Calculated properties

crystal; symmetry; system; theory; minimum eigenvalue of the acoustic tensor at 7% shear strain [GPa]; minimum eigenvalue of the acoustic tensor at 10.5% shear strain [GPa]
RuSi; Pm-3m; in shear on (123) along [11-1], other stresses relaxed; DFT (r2SCAN); 73.9; 63.9